reaction ZrCl* + H* → Zr* + HCl* on Al-terminated D023-ZrAl3(110)
functional: rev-vdW-DF2
remark: this method missed its lab check; a lower minimum lies just before the saddle; no saddle was found on the path; the top lies below the separated reactants or products
Ea along the proposed path (from separately adsorbed reactants): 2.59 eV

reaction Ir(CH₂CHCH₂)(CO)₃* + O* → Ir(CO)₃* + CH₂CH(CH₂)O* on the Ir(100) surface
functional: rev-vdW-DF2
remark: this method missed its lab check; no saddle was found on the path
Ea along the proposed path (from separately adsorbed reactants): 2.49 eV

reaction ScBr3* + SiH3* → ScBr2* + SiH3Br* on Sc/Si-terminated ScSi(010) (axes c < a < b)
functional: optB88-vdW//rev-vdW-DF2
remark: the same calculation in rev-vdW-DF2 missed its lab check; no saddle, and the path may rise further
Ea along the proposed path (from separately adsorbed reactants): 2.04 eV

conversion of H₂O* and Cl* to HCl* and OH* on the Si-terminated (210) facet of HfSi (unit cell with b < c < a)
functional: r2SCAN+rVV10//rev-vdW-DF2
remark: the same calculation in rev-vdW-DF2 missed its lab check; freeing the products takes more than this barrier; no saddle was found on the path; a reactant or product has no intact minimum
Ea along the proposed path (from separately adsorbed reactants): 1.29 eV